formula  symmetry  system  theory  remark  result
GaInSe₂  -  sheet, 180°-twisted bilayer, Se-on-Se stacking  DFT-LDA  doubtful  electron affinity χ 4.4 eV
trigonal Ga₂Pd₂ScLa  P3̄m1  -  r2SCAN meta-GGA  -  a-axis length 4.457 Å; c-axis length 6.995 Å; mass per unit volume 7.399 g/cm³; average nearest-neighbor distance 2.757 Å; mean bond length at the Ga site for 10-fold coordination 2.926 Å
Cu6SiGe  P21/m  2 + 2 superlattice  DFT (PBEsol)  doubtful: differences from other cells or methods may come from unequal k-meshes, smearings or other settings  density of states N(E) averaged over approximately E_F ± 0.4 eV 0.280 states/eV per atom
trigonal SnInBaH  P3m1  -  SevenNet-l3i5 (machine-learned potential)  -  atomic volume 28 Å3/atom
orthorhombic In₄Ir  Fmmm  -  r2SCAN meta-GGA  -  formation energy per atom -0.2 eV per atom
Hf2Nb2C2SeS  P3m1  2 + 2 superlattice  PET-OMAD-S (machine-learned potential)  -  G_Hill 105.3 GPa; VRH-averaged elastic modulus E 263.4 GPa; Hill-averaged Poisson ratio 0.251; longitudinal wave velocity of the polycrystalline aggregate 5.683 km/s; transverse acoustic velocity v_T in polycrystalline form 3.278 km/s; Θ_D (elastic) 445.8 K
Hf4Co2NiPt  Pm  1 + 1 superlattice  r2SCAN meta-GGA  -  atomic volume 16 Å3/atom
Heusler Co₂FeSi  -  -  DFT (PBEsol)  -  atomic volume 11 Å3/atom
orthorhombic GaIn₃PtPd  Cmme  SL with (m, n) = (1, 1)  r2SCAN meta-GGA  -  formation energy per atom -0.5 eV per atom
rhombohedral Mo₂TiTaNb₃  R3̄m  SL with (m, n) = (2, 2)  r2SCAN meta-GGA  -  atomic volume 17 Å3/atom
Ti2Cd  I4/mmm  -  r2SCAN+rVV10  -  density of states N(E) averaged over approximately E_F ± 0.4 eV 0.683 states/eV per atom
Y3GaC  Pm-3m  -  HSE06 hybrid DFT  -  theoretical band gap 0.0 eV
cubic Cr₄VNb  F4̄3m  SL with (m, n) = (1, 1)  vdW-DF3-opt1  -  density of states N(E) averaged over approximately E_F ± 0.4 eV 1.205 states/eV per atom
orthorhombic InFeCrY₂  Pmma  SL with (m, n) = (2, 2)  r2SCAN meta-GGA  -  atomic volume 21 Å3/atom
rhombohedral Ru₂SiGe  R3̄m  SL with (m, n) = (2, 2)  rSCAN  doubtful: it includes the strain energy of another functional's geometry  formation energy per atom -0.4 eV per atom
monoclinic Ta₂LuYS₈  P2/m  SL with (m, n) = (1, 1)  BEEF-vdW  -  formation energy per atom -1.4 eV per atom